With HSE06 on r²SCAN geometries, we obtain for an O atom (bonded to 2 In, 1 Ga and 1 Zn; 3.43 Å from the defect) at an O vacancy with one H 4.0 Å away (charge -1; as H on metal; the missing O was bonded to 1 In, 1 Ga and 1 Zn; the metals nearest to the vacant site are Ga at 1.4 Å, In at 1.7 Å, Zn at 2.2 Å, Zn at 3.3 Å and In at 3.5 Å) in amorphous InGaZnO4 (remark: such values missed their lab check; a learned potential made the glass; metals trap two of the electrons, and in HSE06 such forms are almost never as stable as charge +1) a quadrupole coupling C_Q of ¹⁷O of 3.78 MHz. Calculations on an ordered monolayer of the carboxylic acid C13H10O2 (R-COOH → RCOO* + ½ H2, R = biphenyl-4-yl) on adsorbate-free NiAl(110) (areal density 3.46 nm⁻², 2-molecule supercell) with BEEF-vdW on rev-vdW-DF2 geometries (remark: not checked against measurements) yield a reaction energy per molecule (from the uncoated surface and the gas, negative if favourable) of -1.88 eV and a work function of the uncoated surface of 4.89 eV. Calculations on a substitutional nickel impurity at the niobium site (Ni_Nb) in hexagonal NNb in P-6m2 with PBEsol on r²SCAN geometries (remark: not checked against measurements) yield a solution energy (against bulk Ni and bulk Nb) of 3.46 eV. Calculations on an ordered monolayer of the carboxylic acid C7H5F9O2 (R-COOH → RCOO* + H*, R = 1H,1H,2H,2H-perfluorohexyl, H* on a surface anion) on adsorbate-free AlN(10-10) (areal density 2.59 nm⁻², 2-molecule supercell) with rev-vdW-DF2 (remark: not checked against measurements) yield a reaction energy per molecule (from the uncoated surface and the gas, negative if favourable) of -4.98 eV and a reaction energy per area (from the uncoated surface and the gas, negative if favourable) of -12.9 eV/nm². With r²SCAN on r²SCAN+rVV10 geometries, we obtain for a C atom (bonded to 3 H and C; one of 2 alike) of intact adsorbed acetylacetone (enol) on clean anatase TiO2(101) (adsorbate coverage of 0.86 per nm²) a Bader charge of C (ground state) of -0.01 e, a Bader charge of C (with the core hole, counting its charge) of -1.16 e, an adsorbate's gain of Bader electrons with the core hole (which overstates the charge transfer) of 0.09 and a range of the initial-state C 1s shifts over the like atoms (highest less lowest) of 0.26 eV. Calculations on an O atom (bonded to 3 Ga; 2.88 Å from the defect) at an O vacancy (charge 0; the missing O was bonded to 2 Ga and 1 Zn; nearest metals Ga at 1.4 Å, Ga at 1.6 Å, Zn at 2.4 Å, Ga at 3.1 Å and Ga at 3.3 Å) in amorphous Ga-Zn-O with Ga:Zn = 2:1 with DFT (r2SCAN) (remark: such values missed their lab check; a learned potential made the glass) yield a quadrupole coupling C_Q of ¹⁷O of 6.11 MHz and a field-gradient asymmetry η of 0.28. Calculations on the vapor-phase conversion of IrCl(CO)3 and Si2H6 into IrH(CO)3 and SiH3SiH2Cl by exchange of ligands with transition-state theory with Eckart tunneling on CCSD(T)//ωB97X-D3(BJ) (remark: not checked against measurements; its basis overbinds saddles with such heavy atoms, so the barrier is probably too low) yield a log10 of the rate constant in cm³ molecule⁻¹ s⁻¹ (100 °C, high-pressure limit) of -21.1, a log10 of the rate constant in cm³ molecule⁻¹ s⁻¹ (200 °C, high-pressure limit) of -19.8, a log10 of the rate constant in cm³ molecule⁻¹ s⁻¹ (300 °C, high-pressure limit) of -18.9 and a log10 of the rate constant in cm³ molecule⁻¹ s⁻¹ (400 °C, high-pressure limit) of -18.3. With DFT-PBEsol, we obtain for the solute Si on the (110) surface of W in Im-3m (unreconstructed, with the step along [1-11], on the vicinal (5 4 -1) surface with terraces 11.6 Å wide, one Si per 8.2 Å of step, with Si attached to the step as an adatom) a height above the unrelaxed step edge of -0.33 Å, an offset from the unrelaxed step edge towards the lower terrace of 2.38 Å and a shortest Si-W distance of 2.52 Å.